Compound, Space group, Method, Result
LiAgPb2F6, R-3, r2SCAN shifted to the HSE06 gap with spin–orbit coupling, RI at 589 nm (polarization ⊥ c) 1.80; refractive index n in the crystallographic c direction at λ = 589 nm 1.85
C₁₄H₁₅NO₅, P1, r2SCAN+rVV10 shifted to the HSE06 gap, 589 nm refractive index along an indicatrix axis inclined at 51° to a 1.55; refractive index n for 589 nm light polarised at 42° to the c axis 1.87; 589 nm refractive index along an indicatrix axis inclined at 40° to a 2.14
Cs₂I₃Tl, Immm, r2SCAN+rVV10 shifted to the HSE06 gap, index of refraction for a-polarized light (589 nm) 1.97; n_b(589 nm) 1.96; refractive index n in the crystallographic c direction at λ = 589 nm 1.94
InO₈RbW₂, P-3m1, r2SCAN shifted to the HSE06 gap, RI at 589 nm (polarization ⊥ c) 1.74; refractive index n in the crystallographic c direction at λ = 589 nm 1.79
PaS₃, P2₁/m, r2SCAN+rVV10 shifted to the HSE06 gap, 589 nm refractive index along an indicatrix axis inclined at 24° to a 3.42; n_b(589 nm) 3.87; refractive index n for 589 nm light polarised at 38° to the c axis 5.25
F₆GaRbSn, P3, r2SCAN shifted to the HSE06 gap, RI at 589 nm (polarization ⊥ c) 1.62; refractive index n in the crystallographic c direction at λ = 589 nm 1.57
NpCl4F, I4/m, r2SCAN+rVV10 shifted to the HSE06 gap, RI at 589 nm (polarization ⊥ c) 2.13; refractive index n in the crystallographic c direction at λ = 589 nm 1.66
BaF₆MnSn, P3, r2SCAN+U shifted to the HSE06 gap, RI at 589 nm (polarization ⊥ c) 1.71; refractive index n in the crystallographic c direction at λ = 589 nm 1.65
Rb2Ce2US6, C2/m, r2SCAN+rVV10 shifted to the HSE06 gap, refractive index n for 589 nm light polarised normal to (001) 1.93; 589 nm refractive index along an indicatrix axis inclined at 42° to a 2.10; RI at 589 nm (vibration direction 42° from b) 2.10
LaGdS3, Pnma, r2SCAN shifted to the HSE06 gap, index of refraction for a-polarized light (589 nm) 2.83; n_b(589 nm) 2.85; refractive index n in the crystallographic c direction at λ = 589 nm 2.88
Li₄O₆OsRh, C2, r2SCAN shifted to the HSE06 gap, refractive index n for 589 nm light polarised normal to (001) 2.24; n_b(589 nm) 2.56; index of refraction for a-polarized light (589 nm) 2.57
NaCaTmF6, P3, r2SCAN shifted to the HSE06 gap, RI at 589 nm (polarization ⊥ c) 1.50; refractive index n in the crystallographic c direction at λ = 589 nm 1.51
RbNa2CrO4, I-42m, r2SCAN+U shifted to the HSE06 gap, RI at 589 nm (polarization ⊥ c) 1.78; refractive index n in the crystallographic c direction at λ = 589 nm 1.75
double perovskite La₂NiO₆Ru, -, r2SCAN+U shifted to the HSE06 gap, refractive index n for 589 nm light polarised at 15° to the c axis 2.27; 589 nm refractive index along an indicatrix axis inclined at 20° to a 2.52; n_b(589 nm) 3.26
BaO₆Ru₂, P-31m, r2SCAN shifted to the HSE06 gap, RI at 589 nm (polarization ⊥ c) 3.11; refractive index n in the crystallographic c direction at λ = 589 nm 2.38
U₂Cm₃O₁₀, Cm, r2SCAN+U shifted to the HSE06 gap, n_b(589 nm) 2.55; index of refraction for a-polarized light (589 nm) 2.62; refractive index n for 589 nm light polarised normal to (001) 2.66
Na2ZrPoO6, R-3, r2SCAN shifted to the HSE06 gap, RI at 589 nm (polarization ⊥ c) 2.17; refractive index n in the crystallographic c direction at λ = 589 nm 2.19
C₅H₈NO₃PS, P2₁/c, r2SCAN+rVV10 shifted to the HSE06 gap, 589 nm refractive index along an indicatrix axis inclined at 5° to a 1.65; n_b(589 nm) 1.82; refractive index at 589 nm for light polarized nearly perpendicular to the ab plane 1.88
chalcopyrite MgSiAs2, I-42d, r2SCAN shifted to the HSE06 gap, RI at 589 nm (polarization ⊥ c) 3.28; refractive index n in the crystallographic c direction at λ = 589 nm 3.36
ordered TlSr₀.₅Ca₀.₅Br₃, R3, r2SCAN shifted to the HSE06 gap with spin–orbit coupling, RI at 589 nm (polarization ⊥ c) 1.96; refractive index n in the crystallographic c direction at λ = 589 nm 1.91
diphosphorus trisulfide, P2₁/c, r2SCAN+rVV10 shifted to the HSE06 gap, n_b(589 nm) 2.44; index of refraction for a-polarized light (589 nm) 2.66; refractive index n for 589 nm light polarised normal to (001) 2.87
Li₂PSe₄Tl, I-42m, r2SCAN+rVV10 shifted to the HSE06 gap, RI at 589 nm (polarization ⊥ c) 2.83; refractive index n in the crystallographic c direction at λ = 589 nm 2.78
Co₂NaO₆Te, R3, r2SCAN+U shifted to the HSE06 gap, RI at 589 nm (polarization ⊥ c) 2.16; refractive index n in the crystallographic c direction at λ = 589 nm 2.05
BaBiLaO₆Sr, P-1, r2SCAN shifted to the HSE06 gap, refractive index n for 589 nm light polarised at 12° to the c axis 2.06; RI at 589 nm (vibration direction 33° from b) 2.07; 589 nm refractive index along an indicatrix axis inclined at 34° to a 2.08